First-principles data

At the PET-MAD-S 1.6 (machine-learned potential) level, TiAgCu4 (F-43m) shows a volume of 13.1 Å³/atom.
At the r2SCAN meta-GGA level, CsHIRb3Te (Imm2, No. 44) shows a longest distance from Te to its first shell of neighbours of 3.988 Å.